First-principles data

Compound & Symmetry & Method & Result \\
\hline
LiNi2Sn & Pm-3m & r²SCAN & total magnetic moment per atom 0.00 μ_B/atom \\
La2Ni2O5 & No. 139 & r²SCAN & average volume per atom 12.2 Å3/atom \\